First-principles data

Crystal, Symmetry, Theory, Result
Sr3Ta2MoO9, P-3m1, r2SCAN+U, ρ × λ (worst axis) 48.2 ×10⁻¹⁶ Ω m²; spin polarisation of the current -100 %
Na2MgH4, I4_1/acd, DFT-r2SCAN, formation energy -0.29 eV per atom
Ta3Nb2Al, Cmmm, DFT-r2SCAN, Ta 5d PDOS at EF (states/eV/Ta atom) 0.83; Nb 4d PDOS at EF (states/eV/Nb atom) 0.77; Al 3p PDOS at EF (states/eV/Al atom) 0.29
PtAl2Br4Cl4, C2/m, DFT-HSE06, calculated band gap 3.30 eV
ordered CeSn0.75Si0.25, Pm, DFT-r2SCAN, plasma frequency ωp 0.75 eV; rms Fermi velocity ⟨v_F²⟩^(1/2) 1.60 ×10⁵ m/s; figure of merit ρ0λ 154 ×10⁻¹⁶ Ω m²; min. plasma freq. 0.61 eV; largest principal value of ωp 0.87 eV; resistivity–mean free path product along the best axis 119 ×10⁻¹⁶ Ω m²
AgICl2, C2/m, r2SCAN+rVV10, effective hole mass parallel to b 0.50 m0; hole effective mass at 10° from the c* axis 2.2 m0; hole band mass in a direction inclined at 10° to [100] 5.8 m0
SrIrPdGa2, P4/nmm, DFT-r2SCAN, Sr-site Vzz -0.82 ×10²¹ V/m²; quadrupole asymmetry parameter for strontium 0.00; magnitude of the Sr quadrupole coupling constant 6.06 MHz; maximum strontium nuclear quadrupole resonance (NQR) frequency 1.01 MHz; Pd-site Vzz -3.78 ×10²¹ V/m²; quadrupole asymmetry parameter for palladium 0.00
Mg3Pd2Au2, C2/m, DFT-r2SCAN, incompressibility 106 GPa
Sc2IrPdGa4, Amm2, DFT-r2SCAN, "per-atom electron population of the occupied Ga(4s) states 1.1; gallium 4s band centre (filled states only, Fermi level at zero) -6.95 eV; per-atom electron population of the occupied Ga(4p) states 2.3; gallium 4p band centre (filled states only, Fermi level at zero) -3.29 eV"
Li3Sr2US6, C2/m, r2SCAN shifted to the HSE06 gap, direct-transition absorption onset at α = 1 × 10⁴ cm⁻¹ 3.51 eV; calculated onset–gap separation (E_onset − E_gap) 0.63 eV; direct-transition absorption onset at α = 10 × 10⁴ cm⁻¹ 3.74 eV; absorption coefficient at 589 nm from direct transitions 0.00 per μm; ideal solar conversion efficiency of a 0.5 micron thick PV cell without phonon-assisted absorption 2.2 %
IrAgGa4, Cmmm, DFT-r2SCAN, formation energy -0.18 eV per atom
Bi4SnS7, P2_1/m, r2SCAN+rVV10, me* 0.38 m0
Ca9Ge3N2, P-3m1, DFT-r2SCAN, logarithmic volume derivative of the magnetic moment 0.20; bulk modulus −V(∂P/∂V) 46.1 GPa
C2H2N10Rb2, P21/c, r2SCAN+rVV10, C11 34.5 GPa; C12 25.6 GPa; C13 13.1 GPa; C22 49.2 GPa; C23 18.2 GPa; C33 32.8 GPa
NaVO2, C2/m, r2SCAN+U, mean Na Bader volume 7.5 Å³; mean V Bader volume 8.0 Å³; mean O Bader volume 13.2 Å³
Ba3Pt3In, C2/m, DFT-r2SCAN, In-site Vzz 2.52 ×10²¹ V/m²; quadrupole asymmetry parameter for indium 0.61; magnitude of the In quadrupole coupling constant 47.1 MHz; maximum indium nuclear quadrupole resonance (NQR) frequency 7.60 MHz